Calculated properties

compound; symmetry; method; result; experimental value
Ta₄VRe₆Si (tantalum vanadium rhenium silicide); Amm2; N12; "average DOS within approximately ±0.4 eV of the Fermi level 0.450 states/eV per atom; enthalpy of mixing ΔH_mix from the Cmmm end members V₅Re₆Si and Ta₅Re₆Si 25.55 meV/atom"; -
tetragonal MoBaO₄; -; DFT-HSE06; "length of lattice vector a 5.621 angstrom; length of lattice vector c 12.81 angstrom; density 4.880 g/cc; ⟨d_NN⟩ 1.927 angstrom; minimum atomic pair distance r_min 1.759 angstrom"; a = 5.58, c = 12.82 Å (tetragonal), density 4.87 g/cm³ (scheelite, X-ray density, X-ray diffraction)